formula; symmetry; theory; result
monoclinic Ge2InPt2; C2/m; r2SCAN; "Ge–Ge nearest-neighbor distance 2.52 Å; Pt–Ge nearest-neighbor distance 2.53 Å; Pt–In nearest-neighbor distance 2.82 Å"
monoclinic CsO3RbSi; C2/m; r2SCAN; "Si–O nearest-neighbor distance 1.59 Å; Rb–O nearest-neighbor distance 2.87 Å; Cs–O nearest-neighbor distance 2.98 Å"
Ca2Te3O8; C2/c; r2SCAN; "Te–O nearest-neighbor distance 1.85 Å; Ca–O nearest-neighbor distance 2.26 Å"
triclinic O6TaV2; P1; r2SCAN+U; "V–O nearest-neighbor distance 1.72 Å; Ta–O nearest-neighbor distance 1.84 Å"
tetragonal Al15Cu4GaLa5; I4mm; r2SCAN; "Cu–Al nearest-neighbor distance 2.42 Å; Ga–Al nearest-neighbor distance 2.51 Å; La–Al nearest-neighbor distance 3.20 Å"
CeAc2NiO6; C2/m; r2SCAN+U; "Ni–O nearest-neighbor distance 2.07 Å; Ce–O nearest-neighbor distance 2.22 Å; Ac–O nearest-neighbor distance 2.50 Å"
orthorhombic HfIrZr; Pnma; r2SCAN; "Zr–Ir nearest-neighbor distance 2.65 Å; Hf–Ir nearest-neighbor distance 2.67 Å"
rhombohedral Ag4Ga2MgSr; R-3m; r2SCAN; "Mg–Ag nearest-neighbor distance 2.63 Å; Ag–Ga nearest-neighbor distance 2.66 Å; Sr–Ag nearest-neighbor distance 3.29 Å"